formula & space group & system & theory & remark & result \\
\hline
borophosphosilicate glass (Si28B6P4O75, B:P:Si = 3:2:14) & - & one H2O molecule & transition-state theory on r²SCAN on r²SCAN+rVV10 geometries & not checked against measurements; the glass is a bond-switching model; uncertain by an order of magnitude or more; a real film may be far more permeable; in some cells a lower path may be missing & log10 of the permeability in mol/(m s Pa) (dilute gas, 200 °C, median over 5 cells) -18.7; log10 of the permeability in mol/(m s Pa) (dilute gas, 400 °C, median over 5 cells) -17.8; log10 of the permeability in mol/(m s Pa) (dilute gas, 900 °C, median over 5 cells) -16.7 \\
the aqueous cleavage of the Ge-Si bond of Ge(SiH3)(OH)2-SiH3 (a cluster model of SiGe) by F⁻ & - & 2 further explicit waters, etchant at 1 mol/L, associative path & r²SCAN-D4/SMD//B3LYP-D4 & this method missed its lab check & Gibbs energy of the product complex relative to the separated reactants (25 °C) -15.3 kJ/mol \\
amorphous SiO2 & - & reaction Si-O + HBr → Si-Br + H-O of one molecule with one Si-O bond, at one 1.62 Å bond picked as typical, with the attacked Si bonded to 4 O, and the leaving O to 2 Si at an angle of 128° to the bond & r²SCAN+rVV10 & a learned potential made the glass & zero-point correction to the energy of the molecule beside the bond before it reacts (relative to the free gas and the empty glass) 0.06 eV; zero-point correction to the reaction energy (from the free gas and the empty glass) 0.14 eV \\
alpha-niobium dioxide & - & H incorporated on the O sublattice, occupying 16f with 3 Nb neighbours at an average 2.04 Å & HSE06 hybrid DFT & a lower state may be missing; a further charge may be stable; this method missed its lab check & highest stable charge 1 e; lowest stable charge -1 e \\
amorphous InGaZnO4 (cooled at 270 K/ps) & - & Zn atom (bonded to 4 O; 3.55 Å from the defect) at an O vacancy holding two H (charge +2; as one H on metal and a hydroxyl; the missing O was bonded to 2 In and 1 Ga; nearest metals Ga at 1.8 Å, In at 2.4 Å, Zn at 2.9 Å, In at 3.0 Å and In at 3.7 Å) & HSE06 on r²SCAN geometries & such values missed their lab check; a learned potential made the glass & quadrupole coupling C_Q of ⁶⁷Zn 28.9 MHz \\
gaseous MnCp(NH2) & - & name: amido(cyclopentadienyl)manganese & PBE0-D3(BJ)//ωB97X-D3(BJ) & not checked against measurements & vertical ionization energy 7.16 eV; adiabatic ionization energy 7.04 eV; vertical electron affinity 0.00 eV; adiabatic electron affinity 0.13 eV; anion vertical detachment energy 0.36 eV \\
HfReSi & P-62m, No. 189 & r2SCAN lattice parameters and atomic positions & LAK + Boltzmann transport with a constant mean free path & the same calculation in r2SCAN missed its lab check; so anisotropic that a polycrystal's value can lie far from the mean & ordinary weak-field Hall coefficient at 295 K (negative if electron-like) (field along a) 13.6 ×10⁻¹⁰ m³/C; ordinary weak-field Hall coefficient at 295 K (negative if electron-like) (field along c) 24.6 ×10⁻¹⁰ m³/C; ordinary weak-field Hall coefficient at 295 K (negative if electron-like) (averaged over directions) 17.3 ×10⁻¹⁰ m³/C \\
aqueous cleavage of the Si-N bond of Si(SiH3)(NH2)2-NHSiH3 (a cluster model of silicon-rich nitride) by water & - & extra explicit H2O: 3, medium: pure water, mechanism: associative & ωB97M-V/C-PCM//B3LYP-D4 & this method missed its lab check & Gibbs energy of the reactant complex relative to the separated reactants (25 °C) 23.2 kJ/mol; Gibbs energy of the first transition state relative to the separated reactants (Si-O forms, 25 °C) 76.8 kJ/mol; Gibbs energy of the first intermediate relative to the separated reactants (adduct, 25 °C) -0.3 kJ/mol; Gibbs energy of the second transition state relative to the separated reactants (H transfer, 25 °C) 46.1 kJ/mol; Gibbs energy of the second intermediate relative to the separated reactants (adduct, 25 °C) 39.6 kJ/mol; Gibbs energy of the third intermediate relative to the separated reactants (adduct, 25 °C) 27.9 kJ/mol \\
CH3C on the (111) surface of nickel & - & - & rev-vdW-DF2 & - & net Bader charge on the adsorbate -0.28 e; work function change on adsorption (one adsorbate per 0.85 nm²) -0.53 eV; highest harmonic wavenumber of the adsorbate 2979 cm-1 \\
wurtzite Al0.75Sc0.25N with In on 16.7% of the cation sites & - & stress-free, one quasi-random Al28Sc12In8N48 cell & r2SCAN meta-GGA & - & longitudinal sound speed along c at open circuit 8.22 km/s \\
electron ionization of gaseous CdH with loss of a neutral hydrogen atom to leave Cd⁺ + 2e⁻ & - & - & CCSD(T)//ωB97X-D3(BJ) & not checked against measurements & thermochemical threshold energy at 0 K 9.62 eV \\
the aqueous cleavage of the Si-Br bond of SiH3-Br by OH⁻ & - & 3 further explicit waters, etchant at 1 mol/L, direct path with no adduct & DLPNO-CCSD(T)/CBS//B3LYP-D4 plus ωB97M-V/SMD solvation & this method missed its lab check; rough, as its top isn't a saddle & Gibbs energy barrier at 25 °C (largest rise from the reactants or any minimum reached first) 31.8 kJ/mol; log10 of the Eyring rate per bond in s⁻¹ (25 °C, 1 mol/L of etchant) 7.2 \\
pristine Cu(111) & - & reaction [C2H3O2]* + Hf(MeCp)2Me(OMe) → Me* + [C2H3O2]Hf(MeCp)2(OMe)* (Hf(MeCp)2Me(OMe) = methoxo(methyl)bis(methylcyclopentadienyl)hafnium) at a full inhibitor layer of acetic acid (bound by AcOH → C2H3O2* + ½ H2; 6.7 per nm²), 1.48 nm² supercell, gas pressure 10 Pa & transition-state theory on r²SCAN+rVV10 & not checked against measurements; a higher saddle may lie on the way; a product has no bond to the surface, and might desorb; an unconfirmed saddle; with estimated vibrations & log10 of the net rate per site in s⁻¹, ignoring competing reactions (150 °C) -26.2; log10 of the net rate per site in s⁻¹, ignoring competing reactions (250 °C) -21.9; log10 of the net rate per site in s⁻¹, ignoring competing reactions (350 °C) -18.9 \\
tantalum hemicarbide & P-3m1, No. 164 & H at an interstitial site, H at its preferred site, with 4 Ta in its coordination shell & r2SCAN meta-GGA & - & shortest H-Ta distance 1.85 Å; distance of H from the nearest ideal Ta site 1.78 Å \\
In-Ga-Zn oxide (amorphous, 1:1:4 metal atomic ratio) & - & O atom (neighbours In at 2.05 Å (which has 4 O), In at 2.25 Å (6 O), In at 2.27 Å (6 O), Zn at 2.28 Å (4 O); 1.96 Å from the defect) at an O vacancy (charge +2; the missing O was bonded to 1 In and 3 Zn; nearest metals Zn at 1.9 Å, Zn at 2.1 Å, In at 2.2 Å, Zn at 2.5 Å and Zn at 3.6 Å) & LAK on r²SCAN geometries & such values missed their lab check; a learned potential made the glass & quadrupole coupling C_Q of ¹⁷O 2.49 MHz; field-gradient asymmetry η 0.65 \\
gaseous In(SiH3) & - & name: (silyl)indium & binary-encounter-Bethe (BEB) theory on Hartree-Fock orbitals with an ωB97M-V threshold & not checked against measurements & electron-impact ionization rate coefficient (Maxwellian electrons, kT = 2 eV) 1.1e-15 m³/s; electron-impact ionization rate coefficient (Maxwellian electrons, kT = 3 eV) 5.5e-15 m³/s; electron-impact ionization rate coefficient (Maxwellian electrons, kT = 5 eV) 2.4e-14 m³/s; electron-impact ionization rate coefficient (Maxwellian electrons, kT = 10 eV) 9.2e-14 m³/s \\
Mo(110), with half a layer of O in threefold hollows (2×1) & - & surface Mo atom (bonded to O and 10 Mo, and to O of the adsorbate; 1.1 Å below the adsorbate-free surface's top heavy atom; one of 3 alike) beside reacted RuO4 (split into O3Ru (on Mo) and O (on Mo)), coverage 0.89 per nm² & r²SCAN ΔSCF on r²SCAN+rVV10 geometries & its lab check passed, but had no case like this; other products may be lower & core-level Mo 3d5/2 binding energy (from the Fermi level, calibrated to one measured line) 228.26 eV; core-level Mo 3d5/2 binding-energy shift (relative to the substrate's own line) 0.37 eV; initial-state part of the Mo 3d5/2 shift (relative to the substrate's own line) 0.44 eV; final-state (screening) part of the Mo 3d5/2 shift (relative to the substrate's own line) -0.07 eV \\
a-HfO2 with a surface OH coverage of 6.7 per nm² & - & reaction O-H* + MoOF4 → O-MoF4(OH)*, 1.19 nm² supercell, gas pressure 10 Pa & transition-state theory on optB88-vdW//r²SCAN+rVV10 & r2SCAN+rVV10 missed its lab check on sticking probabilities; a higher saddle may lie on the way; includes a rearrangement of the surface; one patch of a glass that a learned potential made; other bonds change too; the adsorbed molecule has a nearly broken bond; the saddle may be that of another motion; with estimated vibrations & log10 of the rate constant of the reaction from the adsorbed state in s⁻¹ (250 °C) 0.5 \\
α-alumina & - & Zn at an interstitial site & r²SCAN with HSE06 band edges & a lower state may be missing; the host's gap may be too narrow & transition level above valence band (+2/0) 6.68 eV; transition level below conduction band (+2/0) 1.43 eV; transition level above valence band (0/-2) 7.68 eV; transition level below conduction band (0/-2) 0.43 eV \\
Si28B24N54C8H10 model of amorphous SiBCN with 8 at.% hydrogen & - & reaction B-C + H2 → B-H + H-C of one molecule with one B-C bond, r(B–C) = 1.72 Å, one bond selected for low E_TS, attacked B CN = 1 (N) + 2 (C), leaving C CN = 4 (B), θ(B–C–B) = 87°/109°/119° to this bond & PBE0-D3(BJ) on r²SCAN+rVV10 geometries & barely checked against measurements; the glass is a bond-switching model; other bonds change too; this glass's gap and easiest reactions may be those of defects; probably about 0.2 eV too low, to judge by coupled cluster on molecules & transition-state energy (relative to the free gas and the empty glass) 0.30 eV; activation barrier (from the molecule's lowest state beside the bond) 0.47 eV \\
the gas-phase dissociative electron attachment e⁻ + HfCl2Br → HfCl2⁻ + Br & - & - & CCSD(T)//ωB97X-D3(BJ) & not checked against measurements & thermochemical threshold energy at 0 K 3.06 eV \\
the gas-phase dissociative electron attachment e⁻ + GeMe3(OiPr) → GeMe2(OiPr) + CH3⁻ & - & - & r²SCAN-D4//ωB97X-D3(BJ) & not checked against measurements & thermochemical threshold energy at 0 K 3.24 eV \\
zinc oxide & - & As incorporated on the O sublattice & DD-RSH-CAM & - & distance from the As atom to its nearest neighbour, O (charge +3) 1.79 Å; displacement of the As atom from the lattice site (charge +3) 1.34 Å; distance from the As atom to its nearest neighbour, Zn (charge +1) 2.39 Å; displacement of the As atom from the lattice site (charge +1) 0.20 Å; distance from the As atom to its nearest neighbour, Zn (charge 0) 2.32 Å; displacement of the As atom from the lattice site (charge 0) 0.12 Å \\
reaction cyclo[C(CH2CH3)CH2CH2CHCH]* → EtCpH* + H* on Ru/Si-terminated CsCl-type RuSi(110) & - & EtCpH: 1-ethylcyclopentadiene & rev-vdW-DF2 & this method missed its lab check & activation barrier from the adsorbed reactant 0.76 eV \\